PBEsol, quasi-harmonic to first order run on B2 NiAl (Pm-3m) finished: direction-averaged linear CTE at 300 K from PBEsol = 12.1 ppm/°C, mean linear CTE (300–1000 K, PBEsol) = 13.1 ppm/°C, thermodynamic Gruneisen parameter γth from PBEsol at T = 300 K = 1.93, thermal pressure coefficient αK_T at 300 K (PBEsol) = 6.11 MPa/K; vs experiment: linear thermal expansion coefficient 15.1 10⁻⁶/K (B2 (CsCl type))
PBEsol, quasi-harmonic to first order run on Na5Ca4(AsO4)4F (I-4, no. 82) finished: direction-averaged linear CTE at 300 K from PBEsol = 19.9 ppm/°C, thermodynamic Gruneisen parameter γth from PBEsol at T = 300 K = 1.55, thermal pressure coefficient αK_T at 300 K (PBEsol) = 3.85 MPa/K
PBEsol, quasi-harmonic to first order run on Mg4B6O13 (I-43m) finished: direction-averaged linear CTE at 300 K from PBEsol = 3.2 ppm/°C, mean linear CTE (300–1000 K, PBEsol) = 5.5 ppm/°C, thermodynamic Gruneisen parameter γth from PBEsol at T = 300 K = 0.66, thermal pressure coefficient αK_T at 300 K (PBEsol) = 1.63 MPa/K
PBEsol, quasi-harmonic to first order run on WRu3 (P63/mmc) finished: direction-averaged linear CTE at 300 K from PBEsol = 6.4 ppm/°C, mean linear CTE (300–1000 K, PBEsol) = 6.8 ppm/°C, thermodynamic Gruneisen parameter γth from PBEsol at T = 300 K = 2.22, thermal pressure coefficient αK_T at 300 K (PBEsol) = 6.39 MPa/K
PBEsol, quasi-harmonic to first order run on Nd4Zn12PbSnGe4 (Pmm2, no. 25) finished: direction-averaged linear CTE at 300 K from PBEsol = 18.5 ppm/°C, thermodynamic Gruneisen parameter γth from PBEsol at T = 300 K = 2.09, thermal pressure coefficient αK_T at 300 K (PBEsol) = 4.39 MPa/K
PBEsol, quasi-harmonic to first order run on DyYbMg4Cd2 (P-4m2, no. 115) finished: direction-averaged linear CTE at 300 K from PBEsol = 20.2 ppm/°C, thermodynamic Gruneisen parameter γth from PBEsol at T = 300 K = 1.58, thermal pressure coefficient αK_T at 300 K (PBEsol) = 2.77 MPa/K
PBEsol, quasi-harmonic to first order run on Na5Sr6Mg7 (P-3m1, no. 164) finished: direction-averaged linear CTE at 300 K from PBEsol = 29.6 ppm/°C, thermodynamic Gruneisen parameter γth from PBEsol at T = 300 K = 1.26, thermal pressure coefficient αK_T at 300 K (PBEsol) = 1.51 MPa/K